Calculated properties

We ran rev-vdW-DF2 on atomic O on Rh (211) pre-dosed with MeCp at 1.7 nm⁻² (1.78 nm² cell) (remark: the layer has a lower arrangement that the search missed) and found that its shortest adsorbate-to-substrate O–Rh bond distance is 1.97 Å.